Computed values

r²SCAN+rVV10 gives a gain peak (mostly the symmetric C-H stretch of CH3 bonded to N) in the infrared difference spectrum (after less before, reacting groups only, field normal to the surface, 20 cm-1 line width) of the step O-H* + Mo(NtBu)2(NMe2)2 → O-Mo(NtBu)2(NMe2)* + HNMe2 on α-cristobalite SiO2(101) with a single-silanol density of 4.9 nm⁻² (A_cell = 1.6 nm²) (remark: not checked against measurements; the product may have lower forms) an IR intensity gain per cell, expressed as a single line of equal peak height of 31 km/mol.

harmonic transition-state theory on optB88-vdW//rev-vdW-DF2 predicts that the elementary step *BO → *B + *O on the Al/Sc-terminated (111) surface of Al3Sc (remark: the same calculation in rev-vdW-DF2 missed its lab check on barriers; the surface itself rearranges; an adsorbed atom has sunk below the surface; the saddle has no imaginary mode on a rigid slab) has a lg(k_rev/s⁻¹) at 300 °C, site-normalised, unit coverages of 0.8.

transition-state theory on r²SCAN+rVV10 predicts that the etch step CH3Cl(g) → CH3 (on 3 Mo) + Cl (on 3 Mo) (CH3Cl breaking its C-Cl bond) on bare Mo(110) surface (A = 1.12 nm² per surface cell) (remark: not checked against measurements; its electronic state is in doubt) has a log10 of the surface reaction rate constant in s⁻¹ at 25 °C, from the adsorbed state of 10.5 and a log10 of the surface reaction rate constant in s⁻¹ at 250 °C, from the adsorbed state of 11.8.

LAK on r²SCAN geometries predicts that a Ga atom (neighbours O at 1.85, 1.88, 1.89, 2.07 and 2.10 Å; nearest metal Ga at 3.08 Å; 4.73 Å from the defect) at an O vacancy (charge +1; the missing O was bonded to 1 In and 2 Ga; nearest metals Ga at 1.8 Å, Ga at 1.9 Å, In at 2.7 Å, Zn at 3.4 Å and In at 3.5 Å) in a-InGaZnO (In:Ga:Zn = 1:3:2) (remark: not checked against measurements; a learned potential made the glass; the isotropic part lacks core polarization; this form is never the stable one in HSE06) has an isotropic hyperfine coupling a_iso of gallium-69 of 58.3 MHz, a smallest-magnitude principal value of the ⁶⁹Ga hyperfine tensor of 53.7 MHz, an intermediate-magnitude principal value of the ⁶⁹Ga hyperfine tensor of 54.2 MHz and a largest-magnitude ⁶⁹Ga A-tensor principal component of 67.1 MHz.

rev-vdW-DF2 gives Te-site Cl in free-standing GaTe single layer (remark: a lower bound, as the guest's own compounds aren't counted; not checked against measurements) a formation energy of the neutral defect under Ga-rich conditions, with μ_Cl referenced to Cl2 gas of -0.49 eV and a formation energy of the neutral defect under Te-rich conditions, with μ_Cl referenced to Cl2 gas of 0.09 eV.

RPBE//rev-vdW-DF2 gives the reaction CH3CCHCCH3* → CH3CCHCCH2* + H* on Al-terminated RuAl(100) (remark: not checked against measurements) a reaction energy at infinite separation of the adsorbed species of 0.18 eV.

LC-ωPBE-D3(BJ)/SMD//B3LYP-D4 with no outer waters and a literature proton hydration energy gives the reaction [In(C6H4O2)(H2O)4]⁺(aq) ⇌ [In(C6H4O2)(OH)(H2O)3](aq) + H⁺(aq) (ligand, in any protonation state: catecholate) (remark: the same calculation in ωB97M-V/SMD missed its lab check; the method's mean absolute error on like measurements is 4.1 log units) a pKa value at 25 °C of 4.8.

transition-state theory on ωB97M-V//r²SCAN+rVV10 gives the reaction HfCp2Cl2 → HfC10H10Cl* + Cl* (HfCp2Cl2 = dichlorobis(cyclopentadienyl)hafnium) on amorphous HfO2 surface with an OH density of 6.7 nm⁻² (surface cell area 1.19 nm², p = 10 Pa) (remark: r2SCAN+rVV10 missed its lab check on sticking probabilities; one patch of a glass that a learned potential made; the product can fall back, so it assumes a further step that takes 1 s; the saddle covers only part of the step; with estimated vibrations) a log₁₀ of the net reaction rate per surface site (s⁻¹) at 150 °C, side reactions ignored of -3.0, a log₁₀ of the net reaction rate per surface site (s⁻¹) at 250 °C, side reactions ignored of -1.5, a log₁₀ of the net reaction rate per surface site (s⁻¹) at 350 °C, side reactions ignored of -3.4 and a log₁₀ of the net reaction rate per surface site (s⁻¹) at 450 °C, side reactions ignored of -5.0.

r²SCAN predicts that an In atom (bonded to 6 O and 1 H; to 6 O without the defect; 2.08 Å from the defect) at an O vacancy holding one H (charge -1; as H on metal; the missing O was bonded to 2 In, 1 Ga and 1 Zn; nearest metals In at 1.6 Å, In at 2.0 Å, Zn at 2.2 Å, Ga at 3.3 Å and Ga at 3.4 Å) in amorphous-phase InGaZnO4 (remark: such values missed their lab check, which had only other elements; a learned potential made the glass; metals trap two of the electrons, and in HSE06 such forms are almost never as stable as charge +1) has a ¹¹⁵In NQCC (C_Q) of -145 MHz and a quadrupolar asymmetry of 0.79.

ωB97M-V/SMD//B3LYP-D4 gives the breaking of the Ti-O bond by H3PO4(aq) in titanium silicate modeled as the cluster Ti(OH)3-OSi(OH)3 (3 extra explicit H2O, [etchant] = 1 M, incoming ligand coordinates to the metal first) (remark: this method missed its lab check; the metal has fewer neighbors than in many solids, so may react far more easily than its film; the metal may hold too few waters; ωB97M-V's barriers on metals are below measured ones; forms with a further bridge, which can be much lower, were left out) a gas-phase electronic contribution to the activation free energy at 25 °C of 35.5 kJ/mol, a continuum solvation term of the activation Gibbs energy ΔG‡ at 25 °C of 25.0 kJ/mol, a ZPE correction to the activation free energy at 25 °C of -10.7 kJ/mol, a ΔH_therm contribution to ΔG‡(25 °C) of 0.0 kJ/mol and an entropic component of the activation free energy (−TΔS, 25 °C) of -1.4 kJ/mol.

LAK on r²SCAN geometries predicts that an O atom (bonded to 3 In and 1 Zn; 2.55 Å from the defect) at interstitial H (charge -1; as H on metal; nearest metals In at 1.9 Å, In at 1.9 Å, In at 2.4 Å, Zn at 2.7 Å and In at 3.0 Å) in a-InGaZnO (In:Ga:Zn = 10:1:1) (remark: such values missed their lab check; a learned potential made the glass; usually not the lowest form at this charge) has a nuclear quadrupole coupling constant C_Q of ¹⁷O of 2.11 MHz.

PBEsol ΔSCF on HSE06 geometries gives an O atom (bonded to 2 Ga at 1.86 to 1.98 Å and 1 In at 2.22 Å; 2.5 Å from the defect's centre; 2.4 Å into the amorphous InGa3Zn2O8 from the interface) at an O vacancy (charge +2; 2.5 Å into the amorphous InGa3Zn2O8 from the interface) in a stack of non-crystalline HfO2 layer over a non-crystalline InGa3Zn2O8 underlayer (remark: atoms' shifts narrowly missed their lab check; one small model of the interface; includes a wider rearrangement of the stack) an O 1s BE shift vs. the same atom without the defect of 0.48 eV, an O 1s initial-state shift referenced to the same atom without the defect of 0.57 eV and a ΔEB^final(O 1s), screening term only, vs. the same atom without the defect of -0.09 eV.

ωB97M-V//ωB97X-D3(BJ) gives the gas-phase dissociation Pt(O2CH)2⁺ → Pt(O2CH) + O2CH⁺ (rearranged) (remark: not checked against measurements) an energy change on dissociation at 0 K of 2.66 eV.

RPBE//rev-vdW-DF2 predicts that Mo(PF3)6 on Si-terminated Mo3Si(110) (remark: the same calculation in rev-vdW-DF2 missed its lab check) has a surface binding energy of the adsorbate, Eb (negative if bound) of 0.36 eV and an E_f (vs. Mo(s), HF(g), PH3(g), H2(g)) of -7.58 eV.

r²SCAN gives D019 Al3Y(0001) with one adsorbed N atom per cell (137 Å² surface supercell) (remark: not checked against measurements; includes a change of the whole surface's reconstruction) a k∥-conserving fraction of electron reflection of 0.48 and a R_inter (fraction of electrons reflected into another band) of 0.40.

r²SCAN+rVV10//rev-vdW-DF2 predicts that WO2Br2 adsorbed on the W(110) surface (remark: the same calculation in rev-vdW-DF2 missed its lab check; a bond is so stretched that an adsorbate may be little more than its pieces) has a surface binding energy of the adsorbate, Eb (negative if bound) of -5.34 eV and an E_f (vs. W(s), HBr(g), H2O(g), H2(g)) of -5.98 eV.